Calculated properties

With HSE06, we obtain for Nb_Si in 4H-SiC (polytype: 4H, site: Si (k), charge: 0, electron spin: 1/2, defect point group: ~C1) (remark: not fully relaxed) a net spin on all the C atoms of 0.14 electrons, a net spin on all the Nb atoms of 0.70 electrons and a net spin on all the Si atoms of 0.16 electrons. With r2SCAN on HSE06 geometries, we obtain for Si on C's site next to a vacancy of C in C (Fd-3m) (charge 0, spin 1, about D3d symmetry) a net spin on all the C atoms of 1.98 electrons and a net spin on all the Si atoms of 0.02 electrons. Calculations on the (C_O + Hf_Zr) complex in monoclinic ZrO₂ (P2₁/c) (defect charge +1, S = 1/2, O position (3 × Zr, d_avg = 2.09 Å), ~C1 point symmetry) with HSE06 yield a net spin on all the C atoms of 0.71 electrons, a net spin on all the Hf atoms of 0.02 electrons, a net spin on all the O atoms of 0.22 electrons and a net spin on all the Zr atoms of 0.06 electrons.